When Ga$_2$Cu$_2$PtCoZr$_2$ (space group P$\bar{4}$m2) is calculated with MACE-MPA-0 (machine-learned potential) (remark: doubtful: it relaxed to a cell whose proportions differ from the given one's by over 8%), the G$_H$ is 26.21 GPa, the E$_{Hill}$ is 74.41 GPa, the elastic constant C$_{11}$ is 184.1 GPa, the elastic constant C$_{12}$ is 122.6 GPa, the elastic constant C$_{13}$ is 152.9 GPa and the elastic constant C$_{33}$ is 168.3 GPa. When Fe2PdAlC (space group P4/mmm) is calculated with PET-OMat-S (machine-learned potential), the G$_H$ is 68.95 GPa, the E$_{Hill}$ is 181.9 GPa, the elastic constant C$_{11}$ is 337.6 GPa, the elastic constant C$_{12}$ is 130.5 GPa, the elastic constant C$_{13}$ is 67.64 GPa and the elastic constant C$_{33}$ is 311.4 GPa. We ran MACE-MPA-0 (machine-learned potential) on SnInAu$_2$ (space group R3m) and found that its G$_H$ is 7.14 GPa, its E$_{Hill}$ is 20.49 GPa, its structural energy difference relative to the Pmmn form is 63.12 meV atom⁻¹, its Hill-averaged Poisson ratio is 0.436, its isotropic aggregate V$_P$ is 2.398 km/s and its S-wave velocity of the polycrystalline material is 0.810 km/s. When AlCuAg (space group Imma) is calculated with PET-OMAD-S (machine-learned potential), the G$_H$ is 55.18 GPa, the E$_{Hill}$ is 142.1 GPa, the Hill-averaged Poisson ratio is 0.287, the isotropic aggregate V$_P$ is 4.910 km/s, the S-wave velocity of the polycrystalline material is 2.683 km/s and the elastic Debye temperature θ$_D$ is 366.8 K. When AgNi2AlTe4 (space group I-42m) (on the lattice of AgZn2AlTe4) is calculated with MACE-MPA-0 (machine-learned potential), the G$_H$ is 18.10 GPa, the E$_{Hill}$ is 45.14 GPa, the elastic constant C$_{11}$ is 49.43 GPa, the elastic constant C$_{12}$ is 22.64 GPa, the elastic constant C$_{13}$ is 20.32 GPa and the elastic constant C$_{33}$ is 43.09 GPa. We ran PET-OMat-S (machine-learned potential) on CoAg$_4$ (space group Ibam) and found that its G$_H$ is 17.68 GPa, its E$_{Hill}$ is 49.81 GPa, its Hill-averaged Poisson ratio is 0.409, its isotropic aggregate V$_P$ is 3.447 km/s, its S-wave velocity of the polycrystalline material is 1.354 km/s and its elastic Debye temperature θ$_D$ is 178.1 K. When CoCa$_2$O$_3$ (space group C2/m) is calculated with PET-OMat-S (machine-learned potential) (remark: not the ground state), the G$_H$ is 58.77 GPa, the E$_{Hill}$ is 151.0 GPa, the highest Γ-point phonon frequency of the simulation cell is 498.9 cm^-1, the Hill-averaged Poisson ratio is 0.284, the isotropic aggregate V$_P$ is 6.905 km/s and the S-wave velocity of the polycrystalline material is 3.789 km/s. We ran DFT-PBEsol on SrNiO3 (space group P63mc) and found that its G$_H$ is 24.05 GPa, its E$_{Hill}$ is 65.80 GPa, its elastic constant C$_{11}$ is 166.4 GPa, its elastic constant C$_{12}$ is 52.36 GPa and its elastic constant C$_{13}$ is 26.04 GPa. We ran MACE-MPA-0 (machine-learned potential) on PbRuLaSi (space group P2$_1$/m) and found that its G$_H$ is 35.47 GPa, its E$_{Hill}$ is 92.79 GPa, its Hill-averaged Poisson ratio is 0.308, its isotropic aggregate V$_P$ is 3.837 km/s, its S-wave velocity of the polycrystalline material is 2.022 km/s and its elastic Debye temperature θ$_D$ is 237.6 K. We ran MACE-MPA-0 (machine-learned potential) on Cr$_4$CN (space group I$\bar{4}$m2) and found that its G$_H$ is 93.39 GPa, its E$_{Hill}$ is 245.2 GPa, its elastic constant C$_{11}$ is 530.9 GPa, its elastic constant C$_{12}$ is 139.4 GPa, its elastic constant C$_{13}$ is 115.3 GPa and its elastic constant C$_{33}$ is 271.5 GPa. When AlBiCl$_6$ (space group R$\bar{3}$) is calculated with BEEF-vdW, the G$_H$ is 18.54 GPa, the E$_{Hill}$ is 45.28 GPa, the elastic constant C$_{11}$ is 48.25 GPa, the elastic constant C$_{12}$ is 7.84 GPa and the elastic constant C$_{13}$ is 19.77 GPa. When Pt$_4$Ti$_3$Mg (space group R$\bar{3}$m) is calculated with EAM (force field), the G$_H$ is 27.96 GPa, the E$_{Hill}$ is 79.48 GPa, the elastic constant C$_{11}$ is 251.2 GPa, the elastic constant C$_{12}$ is 142.1 GPa, the elastic constant C$_{13}$ is 115.2 GPa and the elastic constant C$_{33}$ is 269.6 GPa. When RhHf (space group P4/mmm) (with the lattice vectors of TaRh) is calculated with PET-OMat-S (machine-learned potential), the G$_H$ is 30.99 GPa, the E$_{Hill}$ is 89.13 GPa, the elastic constant C$_{11}$ is 363.0 GPa, the elastic constant C$_{12}$ is 131.8 GPa, the elastic constant C$_{13}$ is 212.7 GPa and the elastic constant C$_{33}$ is 325.1 GPa. We ran EAM (force field) on Au$_7$Co$_3$ (space group C2/m) and found that its G$_H$ is 42.43 GPa, its E$_{Hill}$ is 118.0 GPa, its Hill-averaged Poisson ratio is 0.390, its isotropic aggregate V$_P$ is 3.728 km/s, its S-wave velocity of the polycrystalline material is 1.581 km/s and its elastic Debye temperature θ$_D$ is 214.7 K. We ran DFT-PBEsol on SnPb4S3Se2 (space group I4/mmm) and found that its G$_H$ is 31.28 GPa, its E$_{Hill}$ is 79.18 GPa, its elastic constant C$_{11}$ is 95.90 GPa, its elastic constant C$_{12}$ is 58.86 GPa, its elastic constant C$_{13}$ is 13.36 GPa and its elastic constant C$_{33}$ is 143.8 GPa. When Sr$_2$Ra$_2$SiGe (space group P$\bar{4}$m2) (with the lattice vectors of Ba$_2$Sr$_2$SiGe) is calculated with PET-MAD-S 1.6 (machine-learned potential), the G$_H$ is 14.30 GPa, the E$_{Hill}$ is 37.51 GPa, the elastic constant C$_{11}$ is 51.04 GPa, the elastic constant C$_{12}$ is 32.81 GPa, the elastic constant C$_{13}$ is 15.36 GPa and the elastic constant C$_{33}$ is 69.35 GPa. When PbSi8C (space group R3m) is calculated with PET-OMat-S (machine-learned potential), the G$_H$ is 26.39 GPa, the E$_{Hill}$ is 70.85 GPa, the elastic constant C$_{11}$ is 112.1 GPa, the elastic constant C$_{12}$ is 49.36 GPa, the elastic constant C$_{13}$ is 62.63 GPa and the elastic constant C$_{33}$ is 100.8 GPa. When CdAgKS$_2$ (space group P2/c) is calculated with PET-OMAD-S (machine-learned potential), the G$_H$ is 9.09 GPa, the E$_{Hill}$ is 23.68 GPa, the Hill-averaged Poisson ratio is 0.302, the isotropic aggregate V$_P$ is 2.766 km/s, the S-wave velocity of the polycrystalline material is 1.472 km/s and the elastic Debye temperature θ$_D$ is 166.1 K. When OsRbCsO$_4$ (space group I$\bar{4}$) is calculated with DFT-PBEsol, the G$_H$ is 3.31 GPa, the E$_{Hill}$ is 9.27 GPa, the elastic constant C$_{11}$ is 26.60 GPa, the elastic constant C$_{12}$ is 12.37 GPa and the elastic constant C$_{13}$ is 11.14 GPa. We ran MEAM (force field) on Pd$_5$Co$_3$ (space group P4/mmm) and found that its G$_H$ is 105.7 GPa, its E$_{Hill}$ is 279.1 GPa, its elastic constant C$_{11}$ is 376.4 GPa, its elastic constant C$_{12}$ is 180.2 GPa, its elastic constant C$_{13}$ is 206.0 GPa and its elastic constant C$_{33}$ is 403.7 GPa. When B6NP4As (space group P3m1) is calculated with PET-MAD-S 1.6 (machine-learned potential), the G$_H$ is 119.4 GPa, the E$_{Hill}$ is 290.9 GPa, the elastic constant C$_{11}$ is 325.0 GPa, the elastic constant C$_{12}$ is 134.5 GPa, the elastic constant C$_{13}$ is 37.43 GPa and the elastic constant C$_{33}$ is 484.4 GPa. When Au$_5$TiAs (space group P4/mmm) is calculated with PET-OMat-S (machine-learned potential), the G$_H$ is 20.42 GPa, the E$_{Hill}$ is 57.59 GPa, the elastic constant C$_{11}$ is 121.7 GPa, the elastic constant C$_{12}$ is 97.16 GPa, the elastic constant C$_{13}$ is 95.07 GPa and the elastic constant C$_{33}$ is 149.0 GPa. When Nb$_2$Hf$_2$Ge$_3$ (space group R$\bar{3}$m) is calculated with MACE-MPA-0 (machine-learned potential), the G$_H$ is 35.19 GPa, the E$_{Hill}$ is 95.81 GPa, the elastic constant C$_{11}$ is 143.7 GPa, the elastic constant C$_{12}$ is 89.91 GPa, the elastic constant C$_{13}$ is 105.7 GPa and the elastic constant C$_{33}$ is 153.8 GPa. We ran MACE-MPA-0 (machine-learned potential) on AuAg$_2$CsS$_2$ (space group C2/c) and found that its G$_H$ is 5.55 GPa, its E$_{Hill}$ is 14.67 GPa, its Hill-averaged Poisson ratio is 0.322, its isotropic aggregate V$_P$ is 2.014 km/s, its S-wave velocity of the polycrystalline material is 1.032 km/s and its elastic Debye temperature θ$_D$ is 108.0 K.